Calculated properties

Formula; Symmetry; Case; Functional; Remark; M_tot per cell [Bohr magnetons]; Largest atomic spin magnetic moment [Bohr magnetons]
cadmium gallium oxide CdGa₄O₇; C2/c; point defect Hg_{Ga} (site 2 of 2), 1/8 substitution; DFT-PBEsol; -; 1; 0.325
strontium gallium arsenide Sr₃Ga₂As₄; C2/c; point defect Vac_{Ga} (q = 0), supercell of 36 atoms; DFT-PBEsol; -; 0.926; 0.185
aluminum monoselenide; P6₃mc; point defect As_{Se} (site 4 of 4), 1/24 substitution; r²SCAN+D3(BJ); doubtful; 0.125; 0.029
potassium mercury telluride K₂HgTe₂; Ibam; point defect Sb_{Te}, 1/12 substitution; DFT (LDA); -; 1; 0.752
beta-gallium(II) sulfide; -; point defect Ta_{Ga}, 1/16 substitution; Hartree-Fock; -; 2; 1.185
cesium gold sulfide CsAu₃S₂; P-3m1; point defect Cl_{S}, 1/12 substitution; SCAN+rVV10; -; 1.004; 0.198
antiperovskite Ti₃InN; -; point defect Rh_{In}, 1/8 substitution; DFT-r2SCAN; doubtful: the moment doesn't fit the electron count, so bands are partly filled on this k-mesh; 8.871; 0.401
NaCl-type cadmium sulfide; -; vanadium on the Cd site, with 3.7% vanadium; revPBE0; -; 3; 2.691